According to PBEsol on HSE06 geometries, Cl on O's site next to a vacancy of O in monoclinic ZrO2 (space group P21/c) (charge 0, spin 1/2, on the O site with 3 Zr at a mean 2.09 Å and the O site with 3 Zr at a mean 2.09 Å, about C1 symmetry, nucleus: Cl with 4 Zr at 2.42 to 3.11 Å and 2 O at 2.69 to 2.71 Å, part of the defect, 2.42 Å from the atom with the most spin) has a CQ(³⁵Cl) of 11.2 MHz and a net spin within the atom's Voronoi cell of 0.033 electrons.
At the r²SCAN with a full core hole level, an O atom (neighbours In at 2.08 Å (which has 5 O), In at 2.08 Å (5 O), In at 2.12 Å (5 O)) in low-density amorphous InGaZnO4 (4.75 g/cm³) (quenched sample no. 7, free of defects, convolved with a 1 eV broadening function, energies calibrated on the observed peak of ZnO) (remark: such values missed their lab check; a learned potential made the glass) shows an O K-edge XANES onset energy at σ = 0.25 Mb of 531.38 eV, an O K-edge XAS centroid (528–548 eV) of 538.46 eV, a location of the 1st of 3 maxima in the O K-edge absorption cross-section of 533.0 eV, an absorption peak position E_peak at the O K edge (peak 2 of 3) of 539.9 eV and an O K-edge absorption peak energy (3rd of 3 peaks) of 544.5 eV.
At the binary-encounter-Bethe (BEB) theory on G0W0 levels//ωB97X-D3(BJ) level, gaseous GeMeF2 (name: difluoro(methyl)germanium) (remark: this method missed its lab check) shows a peak total electron-impact ionisation cross-section of 8.24 Å².
According to DFT (r2SCAN), boron on the silicon site neighboring beryllium on the silicon site in 4H-silicon carbide (ground-state structure at each charge state q) (remark: the pair may not be bound; not checked against measurements) has a (-/2-) level relative to the valence band maximum of 0.92 eV, a pressure coefficient of ε(-1/-2) − EV of -1 meV/GPa and a linear pressure coefficient of E_CBM − ε(-1/-2) of 3 meV/GPa.
At the hybrid DFT (HSE06) level, Pb on Mo's site in 3R-MoS2 (space group R3m) shows a zero-phonon line for hole capture in charge state -2 of 0.72 eV, a relaxation energy for hole capture in charge state -2 of 0.04 eV, a PL peak position for radiative hole capture by the -2 charge state of 0.68 eV and an emission bandwidth at room temperature for hole capture by a center of charge -2 of 0.11 eV.
According to rev-vdW-DF2, F in a subsurface interstitial site below the mixed Si–Ti terminated (131) face of C54-phase TiSi2 (axes a < b < c, the most weakly bound atom of an adsorbed layer of 9.5 F atoms/nm² (7 per cell), with the others left on the surface, most stable site 2.15 to 4.3 Å deep) (remark: metastable, as a structure with a displaced host atom lies lower) has a largest shift in a host atom's position caused by all fluorine atoms in the cell of 0.54 Å and a lattice distortion energy of the host per cell, induced by all F atoms together of 2.68 eV.
According to LC-ωPBE-D3(BJ)/SMD//B3LYP-D4, the reaction of MoO2(OH)-NHMoO2OH (a model cluster for the oxidized molybdenum nitride surface) with H2O2 in water that breaks the Mo–N bond without O–O cleavage (3 added explicit waters, c(etchant) = 1 mol/L, via initial addition of the new group to the metal) (remark: this method missed its lab check; includes the metal's uptake of water; the metal may hold too few waters; forms with a further bridge, which can be much lower, were left out) has a product-complex free energy at 25 °C, referenced to the free reactants of -96.7 kJ/mol.
At the HSE06 on r²SCAN geometries level, an O atom (bonded to 3 In and 1 Zn; 3.22 Å from the defect) at an O vacancy holding one H (charge -1; as H on metal; the missing O was bonded to 2 In, 1 Ga and 1 Zn; nearest metals In at 2.0 Å, In at 2.2 Å, Zn at 2.5 Å, Ga at 3.0 Å and Zn at 3.1 Å) in amorphous In-Ga-Zn oxide (In:Ga:Zn = 2:1:3) (remark: such values missed their lab check; a learned potential made the glass; metals trap two of the electrons, and in HSE06 such forms are almost never as stable as charge +1) shows a ¹⁷O quadrupolar coupling constant C_Q of 2.64 MHz.
According to hybrid DFT (HSE06), carbon on the oxygen site neighboring zinc on the gallium site in monoclinic gallium oxide (ground-state structure at each charge state q) (remark: the pair may not be bound; its two charges lie on unlike sites or axes; not checked against measurements) has a (0/-) level relative to the valence band maximum of 3.04 eV, a pressure coefficient of ε(0/-1) − EV of 6 meV/GPa and a linear pressure coefficient of E_CBM − ε(0/-1) of 40 meV/GPa.
At the DFT (r2SCAN) level, a Ga atom (bonded to 4 O; to 5 O without the defect; 3.78 Å from the defect) at an O vacancy (charge +2; the missing O was bonded to 3 In and 1 Zn; nearest metals Zn at 2.4 Å, In at 2.4 Å, In at 2.5 Å, In at 2.7 Å and In at 2.9 Å) in a-In–Ga–Zn–O with cation ratio In:Ga:Zn = 1:3:6 (remark: not checked against measurements; a learned potential made the glass; includes a lasting rearrangement of the glass; without the cell's charged background, about 0.2 eV higher per unit of positive charge; with the core hole its sign may differ) shows a ΔEB(Ga 1s, initial state) with respect to the pristine-film Ga average of -0.25 eV and a defect-induced initial-state shift in the Ga 1s binding energy of the same atom of -0.12 eV.
According to HSE06 (relaxed in HSE06) + transition-state theory with r²SCAN prefactors, H interstitial in amorphous In-Sn-O (In:Sn = 5:1) (structure 6, 155 atoms per cell) (remark: a learned potential made the glass; the activation energy is too high, to judge by measurements on In-Ga-Zn oxides) has a log10 diffusion coefficient (cm²/s) of the defect with charge +1 at T = 100 °C of -16.9, a log10 diffusion coefficient (cm²/s) of the defect with charge +1 at T = 200 °C of -13.6, a log10 diffusion coefficient (cm²/s) of the defect with charge +1 at T = 300 °C of -11.4 and a log10 diffusion coefficient (cm²/s) of the defect with charge +1 at T = 400 °C of -9.9.
At the RPBE on r²SCAN geometries level, osmium diffusion by exchange with a vacancy in orthorhombic titanium monosilicide (space group Pnma) (on the Ti site, paired with a V_Ti, axes b < c < a, rich limits from the pure elements or spontaneous vacancy formation, competing phases ignored) (remark: the same calculation in r2SCAN missed its lab check; diffusion in real samples may be far faster) shows an Ea for diffusion, equilibrium cv, Ti-rich of 5.69 eV and an Ea for diffusion, equilibrium cv, Si-rich of 4.21 eV.
According to r²SCAN ΔSCF on r²SCAN+rVV10 geometries, a Si atom (bonded to 3 H and N) of intact adsorbed SiH3(NiPr2) on fluorinated monoclinic HfO2(-111), with 18.3 F per nm² (coverage 0.76 per nm²) (remark: not checked against measurements; the surface is metastable, as it has a lower form; a bond of the surface opens) has a Si 2p3/2 binding energy shift relative to Si bonded to 3 H and N in gas-phase SiH3(NiPr2) of 0.42 eV, an initial-state part of the Si 2p3/2 binding-energy shift relative to Si bonded to 3 H and N in gas-phase SiH3(NiPr2) of 1.60 eV and a screening (final-state) component of the Si 2p3/2 XPS shift relative to Si bonded to 3 H and N in free SiH3(NiPr2) molecules of -1.18 eV.
At the hybrid DFT (HSE06) level, a Ge dangling bond (backed by two Si and one Ge) near the interface of SiO2 on relaxed Si0.75Ge0.25(001) (1.4 Å into the Si0.75Ge0.25 from interface 1, total charge +1, reaction: Ge-H + H on an anion → bare Ge + H2) (remark: one path at one site in one model; the reactants have a lower arrangement; this method missed its lab check) shows a forward energy barrier of 0.13 eV and a reaction energy, ΔE of -0.21 eV.
At the r²SCAN with HSE06 band edges level, cerium on the zirconium site in zircon (ZrSiO4) (each chemical potential set to the energy per atom of the pure element) (remark: not checked against measurements) shows a formation energy with the Fermi level at midgap of 0.92 eV and a stable charge state q at midgap EF of 0.00 e.
At the r²SCAN+rVV10//rev-vdW-DF2 level, CuI on the Al/Cu-terminated η2-CuAl(001) surface, with a the longest and b the shortest cell axis (remark: the same calculation in rev-vdW-DF2 missed its lab check on binding energies) shows a free energy of adsorption with harmonic vibrational contributions at 200 °C and 10 Pa of -2.42 eV, a free energy of adsorption with harmonic vibrational contributions at 300 °C and 10 Pa of -2.18 eV and a free energy of adsorption with harmonic vibrational contributions at 400 °C and 10 Pa of -1.94 eV.
According to PBE0-D3(BJ) on r²SCAN+rVV10 geometries, one Kr atom in non-crystalline LaAlO3 (at one cell's bottleneck, in a ring of 2 Al, 2 La and 4 O atoms, centred 2.11 Å from the nearest atom of the undisturbed glass, closest contact Kr to O 2.54 Å) (remark: not checked against measurements; a learned potential made the glass; bonds of the glass change; a lower path may be missing; the energy may include a settling of the glass) has an ETS − E_min for diffusion (TS: highest point of the easiest path through the glass, min: lowest-energy site) of 2.96 eV.
According to RPBE+D4, Co at the coherent Cu(111)/bilayer h-BN interface (1 solute per 0.66 nm², 1:1 surface unit cell match, twist angle 0°, BN strain 0.7% and 0.7%) (remark: not checked against measurements; an idealized interface, with no sites tried inside the BN) has an energy change on moving the solute from a substitutional site in bulk Cu to the most stable segregation site of 0.03 eV.
At the hybrid DFT (HSE06) level, hafnium on the silicon site neighboring magnesium on the silicon site in β-silicon nitride (overall spin moment 1 μB when the defect charge is -1, 0 μB when it is -2) shows a configuration-coordinate difference ΔQ between the q = -1 and q = -2 equilibrium geometries of 1.46 amu^½ Å and a largest atom displacement on changing charge state, -1/-2 of 0.12 Å.
According to DFT (r2SCAN), the 48 Zn atoms in amorphous Ga-Zn oxide (Ga:Zn = 1:2) (defect-free, quenched sample 3) (remark: not checked against measurements; a learned potential made the glass) has an initial-state ΔBE(Zn 1s), avg. of the 38 atoms bonded to 4 O vs. avg. of all Zn of 0.02 eV and an initial-state ΔBE(Zn 1s), avg. of the 10 atoms bonded to 5 O vs. avg. of all Zn of -0.06 eV.
According to r²SCAN+rVV10, Y+Mo co-substituted Hf0.5Zr0.5O2 with the tetragonal P42/nmc structure (cation-site fractions: 12.5% Y, 6.25% Mo) (0 GPa, Hf13Zr13Y4Mo2O64 quasirandom supercell, single configuration) (remark: the tetragonal cell is distorted, and is tetragonal only on average) has a Born effective charge Z* of Y (average) of 4.00 e, a Born effective charge Z* of Hf (average) of 5.34 e, a Born effective charge Z* of Zr (average) of 5.44 e, a Born effective charge Z* of Mo (average) of 6.05 e and a Born effective charge Z* of O (average) of -2.63 e.
At the DFT (r2SCAN) level, B trapped at a vacancy of C in HfC (space group Fm-3m) (remark: not checked against measurements) shows a log₁₀ cv for 50% B trapping at 100 °C (cv in vacancies per host atom) of -39.4, a log₁₀ cv for 50% B trapping at 400 °C (cv in vacancies per host atom) of -21.6 and a log₁₀ cv for 50% B trapping at 800 °C (cv in vacancies per host atom) of -13.4.
According to DFT-PBEsol, grain boundary diffusion of Zr along the Σ5 (210)[001] symmetric tilt grain boundary in fcc Cu (remark: the same calculation in r2SCAN missed its lab check) has an Em of the substitutional Zr–Cu vacancy pair along [001] of 1.77 eV and a Zr interstitial(cy) migration barrier along [1-20] of 1.53 eV.
According to LAK on r²SCAN+rVV10 geometries, HfS2 (P-3m1) with 5.56% of the S sites occupied by N (1.7×10²¹ cm⁻³) (layered bulk crystal, periodic neutral dopants, pristine r2SCAN+rVV10 cell, no SOC) (remark: not checked against measurements) has a free-hole density normalized to the dopant density (p/N_dop) of 1.
According to optB88-vdW on rev-vdW-DF2 geometries, an ordered monolayer of the phosphonic acid C12H27O3P (R-PO(OH)2 → RPO3H* + ½ H2, R = dodecyl) on bare TiC(100) surface (Γ = 3.06 molecules nm⁻², 2/cell) (remark: not checked against measurements; noisy by about 0.05 eV) has a work function of the unfunctionalized surface of 4.70 eV.
According to DFT (r2SCAN), wurtzite AlN with Si on 6.25% of the cation sites and compensating vacancies on 2.08% of the cation sites ((0001) film at -2% biaxial strain, one quasi-random Al44Si3N48 cell, lowest unconstrained path found for polarization reversal in 48 formula units) (remark: not checked against measurements) has a polarization reversal barrier of 75.0 meV per formula unit.
According to r²SCAN on PBEsol geometries, a random distribution of Sn on the Si sublattice of orthorhombic nickel monosilicide (space group Pnma) (c = 12.0/100 per lattice site, or 24% relative to Si sites only) has an approximate percentage of the projected density of states at EF on Ni atoms of 77 %, an approximate percentage of the projected density of states at EF on Si atoms of 14 % and an approximate percentage of the projected density of states at EF on Sn atoms of 9 %.
At the r²SCAN+rVV10 level, Sr-doped polar orthorhombic Hf0.5Zr0.5O2 (Pca2₁) with Sr on 6.25% of cation sites and charge-compensating vacancies on 3.12% of O sites (εxx = εyy = 0% referred to the polar phase's (001) plane, this phase's own lowest-energy orientation, one SQS realization, Hf15Zr15Sr2O62) shows an average Bader charge of Sr of 1.60 e, an average Bader charge of Hf of 2.72 e, an average Bader charge of Zr of 2.68 e and an average Bader charge of O of -1.36 e.
At the r²SCAN molecular dynamics level, the recoil ejection of AlF from the surface of α-Al2O3(0001) slab with O exchanged for 2 F at a density of 5.1 per nm², starting from the clean surface (collective outward surface-normal recoil of 16.07 eV on AlF with its co-shared ligands, 2 Al-O, 2 Al-F and 1 F-Al substrate bonds, Al 1.70 Å below the highest atom, 1.37 nm² cell, 0 K, one trajectory, ejecta = kicked atoms and ligands that came along, less those that separated) shows a rise of the departing fragment at 76.22 fs of 3.51 Å, a rise of the departing fragment at 92.31 fs of 4.02 Å, a rise of the departing fragment at 114.27 fs of 4.53 Å and a rise of the departing fragment at 153.56 fs of 5.00 Å.
According to DD-r²SCAN, nitrogen on the oxygen site in cubic scandium oxide (overall spin moment 1 μB when the defect charge is +2, 0 μB when it is +1) has a (2+/+) level relative to the valence band maximum of 2.42 eV and a (2+/+) level's depth below the conduction band minimum of 4.30 eV.
At the DD-PBE0 on HSE06 geometries level, Al on Ti's site next to F on O's site in rutile TiO2 (space group P42/mnm) (charge +1, spin 1/2, about C1 symmetry, nucleus: O with 2 Ti at 1.87 to 2.03 Å and 1 Al at 1.93 Å, 2.66 Å from the atom with the most spin) shows an isotropic hyperfine parameter a for ¹⁷O of -5.17 MHz, a ¹⁷O anisotropic HFCC A_aniso (A∥ = A_iso + 2A_aniso) of -6.44 MHz, an eQV_zz/h at the ¹⁷O nucleus of -1.90 MHz and a net spin within the atom's Voronoi cell of 0.037 electrons.
At the r²SCAN+rVV10 level, an N atom (in C8H27HfN4; bonded to H, 2 C and Hf; donating an H bond to O; one of 3 alike) of reacted Hf(NMe2)4 (turned into C8H27HfN4 (with H3 from the slab, on O)) on (111) surface of TiN with a full oxygen overlayer where the next nitrogen layer would lie and hydrogen on every third oxygen atom (θ = 0.62 nm⁻²) (remark: an idealized termination; other products may be lower) shows a N–H bond length of 1.10 Å, a N–C bond length of 1.48 Å, a N–Hf bond length of 2.19 Å, a hydrogen-bond distance from the donated H to the O acceptor of 1.40 Å and a height above the topmost non-hydrogen atom of the adsorbate-free surface of 2.3 Å.